First-principles data

intermetallic Ti2ZrCoRh2 (I4mm, tetragonal) by optB86b-vdW => net magnetic moment μ 0.00 μ_B/atom
calcium iridium oxide Ca5Ir3O12 (P-62m, hexagonal), Na_{Ir}, 1 in 6 by TM => density of states N(E) averaged over approximately E_F ± 0.4 eV 0.575 states/eV per atom